Simulation summary

Crystal & Space group & Case & Method & Remark & Surface energy [J/m²] \\
\hline
Sc3RuCo2Sn3 & P-62m & (10-10) surface, 12.8 Å film & HSE & doubtful: it includes the strain energy of another functional's geometry & 1.39 \\
Pt8Ag & I4/mmm & (100) surface, 20.2 Å film & GGA-PBEsol & - & 2.06 \\
hexagonal BaIr(11-20) slab & P6_3/mmc, no. 194 & 5.3 Å thick & HSE & doubtful: it includes the strain energy of another functional's geometry & 0.49 \\
orthorhombic Ti5Cu(100) slab & Cmmm, no. 65 & 6.0 Å thick & optB88-vdW & doubtful: it includes the strain energy of another functional's geometry & 1.90 \\
CaSc4Zn5 & P4/mmm & (110) surface, 9.5 Å film & r2SCAN+rVV10 & doubtful: it includes the strain energy of another functional's geometry & 1.40 \\
trigonal HfPd3Al2(10-10) slab & P-3m1, no. 164 & 11.5 Å thick & SevenNet-0 (machine-learned potential) & - & 1.38 \\
tetragonal RhPt(110) slab & I4_1/amd, no. 141 & 8.2 Å thick & HSE12s & doubtful: it includes the strain energy of another functional's geometry & 2.27 \\
monoclinic WPt2Ni2(110) slab & C2/m, no. 12 & 9.5 Å thick & HSE & doubtful: it includes the strain energy of another functional's geometry & 2.71 \\
tetragonal Y2PtAg(110) slab & P4/mmm, no. 123 & 9.9 Å thick & SCAN+rVV10 & doubtful: it includes the strain energy of another functional's geometry & 1.25 \\
tetragonal Co3PdNi2(110) slab & P4/mmm, no. 123 & 7.1 Å thick & EAM (force field) & - & 1.86 \\
tetragonal Mg2AgGaSe4(100) slab & I-42m, no. 121 & 8.9 Å thick & HSE & - & 0.69 \\
rhombohedral KNaHg2Br6(11-20) slab & R-3, no. 148 & 14.2 Å thick & HSE12+SOC & doubtful: it includes the strain energy of another functional's geometry & 0.00 \\
Ti3Sb & Pm-3m & (111) surface, 9.5 Å film & PET-OMAD-S (machine-learned potential) & - & 1.40 \\
orthorhombic CaRhSn2(001) slab & Cmcm, no. 63 & 11.2 Å thick & DFT-LDA & doubtful: it includes the strain energy of another functional's geometry & 1.21 \\
tetragonal HfTiMnRh(110) slab & P4mm, no. 99 & 6.5 Å thick & GGA-PBEsol & - & 2.47 \\
tetragonal Sc4ZrN4(100) slab & I4/m, no. 87 & 10.7 Å thick & HSE & doubtful: it includes the strain energy of another functional's geometry & 1.98 \\